Simulation summary

Formula & System & Functional & Remark & Bulk energy of the parent phase with respect to monoclinic P21/c bulk [meV per cation] \\
\hline
isolated slab with 8 metal-atom layers built from bulk ferroelectric Pca21 HfO2 in the (011) orientation & polar axis c, with 2 × (F⁻ added on the positive face and O replaced by F on the negative face) per 37 Å² cell & LDA on r2SCAN+rVV10 geometries & not checked against measurements & 48.6 \\
a free-standing (110) film of 8 cation layers cut from cubic (Fm-3m) ZrO2 & with 3 H2O taken up on each face per 36 Å² cell & r2SCAN+rVV10 & not checked against measurements & 138.1 \\
free-standing Hf0.5Zr0.5O2 slab (parent phase: antipolar orthorhombic Pbca, orientation: (201), cation layers: 3) & indexed on a 10.0 × 5.2 × 5.1 Å cell, Hf and Zr in alternate planes, bare & r2SCAN+rVV10 & not checked against measurements & 21.6 \\